Calculated properties

[r2SCAN+rVV10] orthorhombic In2La5Te2 (space group No. 64): shear elastic modulus = 21 GPa, E = 54 GPa
[r2SCAN+DMFT at 600 K with a fixed double counting, paramagnetic, with an assumed rate for phonons] MnCu (space group P4/mmm): electrical resistivity ρ of the paramagnetic phase at 600 K from DMFT = 132 micro-ohm cm, paramagnetic-state thermoelectric power at 600 K from dynamical mean-field theory = 17 μV K⁻¹